DFT results

When the reaction [C3H9OSi]* + Hf(NMe2)4 → NMe2* + [C3H9OSi]Hf(NMe2)3* (Hf(NMe2)4 = tetrakis(dimethylamido)hafnium) at a full inhibitor layer of methoxytrimethylsilane (bound by SiMe3(OMe) → SiC4H11O* + ½ H2; 2.5 per nm²), less one molecule per cell, on bare Ru(0001) (1.57 nm² cell) is calculated with r²SCAN+rVV10 (remark: not checked against measurements), the energy change of reaction from isolated reactants to adsorbed products is -0.73 eV.
We ran binary-encounter-Bethe (BEB) theory on Hartree-Fock orbitals with an ωB97M-V threshold on gaseous InEt2Cl (name: chlorodiethylindium) (remark: not checked against measurements) and found that its electron-impact total ionization cross section (TICS) at 10 eV is 0.136 Å², its electron-impact total ionization cross section (TICS) at 12 eV is 0.700 Å², its electron-impact total ionization cross section (TICS) at 15 eV is 2.60 Å², its electron-impact total ionization cross section (TICS) at 20 eV is 6.77 Å², its electron-impact total ionization cross section (TICS) at 30 eV is 12.5 Å² and its electron-impact total ionization cross section (TICS) at 50 eV is 17.4 Å².
We ran CCSD(T)//ωB97X-D3(BJ) on the gas-phase ion-pair formation e⁻ + GaH3(SMe2) → GaH3⁻ + Me2S⁺ + e⁻ (remark: not checked against measurements) and found that its 0 K thermochemical limit for the reaction is 9.09 eV.
We ran RPBE//rev-vdW-DF2 on the reaction RuH(PF3)3* → Ru(PF3)3* + H* on Al-terminated RuAl(100) and found that its intrinsic activation energy of the surface step, from the adsorbed reactant is 0.66 eV.
When the reaction P=O + HF → P(F)-OH of one molecule with one P=O bond in borophosphosilicate glass (Si<sub>28</sub>B<sub>6</sub>P<sub>4</sub>O<sub>75</sub>, B:P:Si = 3:2:14) (at one 1.46 Å bond picked for a low transition state and for a low product, with the attacked P bonded to 4 O, and the double bond's O to 1 P) is calculated with transition-state theory on r²SCAN+rVV10 (remark: not checked against measurements; the glass is a bond-switching model; other bonds change too; the highest of 2 saddles; no tunnelling or back reaction), the log10 of the attempt frequency in s⁻¹ at 900 °C, including the zero-point energy factor is 12.8.
We ran r²SCAN+rVV10 on the etch step (*N)2SnF2 + H2O(g) → (*N)SnF2(OH) + *NH (H2O breaking the Sn-N back bond; once the site has reacted with 1 HF; Sn in place of the reacting Si atom; the site also has a dative bond to *NH2) on β-Si<sub>3</sub>N<sub>4</sub>(0001) slab capped with 6.0 NH<sub>2</sub>/nm² and 6.0 NH/nm² (lateral cell size: 1.50 nm²) (remark: not checked against measurements) and found that its reactant adsorption energy (negative if bound) is -0.68 eV and its E<sub>rxn</sub> (product minus isolated reactants) is -0.44 eV.
We ran one-shot HSE06 on r²SCAN+rVV10 orbitals and geometries on a free-standing (101) slab of polar orthorhombic (Pca21) HfO<sub>2</sub> with 8 cation layers (P ∥ c, 2 H<sub>2</sub>O(ads) per face and 1 H⁺ transferred (+ face → − face) per 36 Å² cell) (remark: this method missed its lab check; sensitive to the arrangement of H; the k-mesh can miss a band edge) and found that its depth of the bulk valence band maximum below the vacuum level of the positive polar face is 7.70 eV and its bulk-referenced IP on the negative side of the polarization is 6.23 eV.
When Zn on a lattice site in diamond cubic elemental silicon (space group Fd-3m) (total magnetic moment 1 μB for q = -1 and 0 μB for q = -2) is calculated with r2SCAN (remark: this level is far from its measurements; this method missed its lab check), the (2-/-) defect level above the top of the valence band is 0.46 eV and the (2-/-) defect level below the bottom of the conduction band is 0.31 eV. Experiment gives Si (Fd-3m) a defect level above the valence band of 0.31 eV (for Zn, double acceptor, 0/-) and a defect level below the conduction band of 0.55 eV (for Zn, double acceptor).